* SnWO₄ [Pnna], gap: G0W0: the Bethe-Salpeter equation (on r²SCAN's bands) binding energy of the lowest singlet exciton by the Bethe-Salpeter equation 0.343 eV, separation of the lowest singlet from the first that isn't dark 93 meV, height of the lowest singlet exciton above the lowest triplet 31.0 meV